tetragonal Ba<sub>2</sub>Te<sub>3</sub> [I4<sub>1</sub>md, #109], (110) surface, slab thickness = 4.7 Å by PBE => electron affinity 3.04 eV